Calculated properties

Compound  Symmetry  Method  Result
Ca$_{6}$CoC$_{2}$N$_{7}$  P2$_{1}$2$_{1}$2, orthorhombic  r²SCAN  electron density of states mass 1.4 m_e; effective density of conduction states at 300 K 4.2e+19 per cm³; distance to the next conduction band of its spin 0.00 eV; hole mass 2.2 m_e; hole density of states mass 6.8 m_e; effective density of valence states at 300 K 4.4e+20 per cm³
DyTb$_{2}$Na$_{3}$Te$_{6}$  C2/m, monoclinic  r2SCAN+rVV10  electron density of states mass 1.2 m_e; effective density of conduction states at 300 K 3.4e+19 per cm³; distance to the next conduction band 0.33 eV; hole mass 0.52 m_e; hole density of states mass 1.0 m_e; effective density of valence states at 300 K 2.6e+19 per cm³
β-quartz GeO2  P6222  r²SCAN  electron density of states mass 0.40 m_e; effective density of conduction states at 300 K 6.3e+18 per cm³; distance to the next conduction band 4.13 eV; hole mass 6.5 m_e; hole density of states mass 14 m_e; effective density of valence states at 300 K 1.3e+21 per cm³
ordered Sr$_{0.5}$Ca$_{0.5}$O  P4/mmm, tetragonal  r²SCAN  electron density of states mass 1.2 m_e; effective density of conduction states at 300 K 3.4e+19 per cm³; distance to the next conduction band 0.00 eV; hole mass 1.3 m_e; hole density of states mass 3.9 m_e; effective density of valence states at 300 K 1.9e+20 per cm³